First-principles data

ordered CuS0.5Se0.5 (P3m1, #156), (100) biaxial strain, ε_∥ = -3%, ε_⊥ = 0 by PBEsol → average DOS within approximately ±0.4 eV of the Fermi level 0.330 states/eV per atom, total energy per atom referenced to zero strain 19.56 meV per atom, mean in-plane normal stress in the tension-positive convention -6.193 GPa
ScAlO3 (C2/c) by PBE (remark: without LO-TO splitting) → ω_max(Γ) 727 cm^-1
ordered PbS0.2Se0.2Te0.6 (I4mm, #107) by GFN1-xTB (tight binding) → minimum optical phonon frequency ω_min at the Γ point (imaginary modes negative) -176.4 cm^-1
KCsHCl (P4mm, #99) by optB88-vdW → calculated E_g^dir 3.314 eV
rocksalt lithium hydride, under uniaxial strain of +1% in the [111] direction by GW (G0W0 from PBEsol) → calculated E_g 4.73 eV
ordered Sn0.5Ge0.25Si0.25O2 (I-4, #82) by SevenNet-0 (machine-learned potential) → shear modulus (VRH average) 43.19 GPa, modulus of elasticity (Hill average) 120.0 GPa, elastic constant C11 331.0 GPa, elastic constant C12 196.3 GPa, elastic constant C13 124.9 GPa, elastic constant C33 183.9 GPa
TaMoS2Se2 (P3m1) by PBE+D3(BJ) → crystal density 7.178 g/cm³, mean nearest-neighbour distance 2.477 angstrom, lattice parameter a 3.290 angstrom, cell parameter along the c axis 12.32 angstrom, average distance from the Ta site to its 6 nearest neighbors 2.516 angstrom
MoNbN2 (P-6m2, #187) by r2SCAN → average DOS within approximately ±0.2 eV of the Fermi level 0.499 states/eV per atom, ⟨v_F⟩ 3.700 10⁵ m/s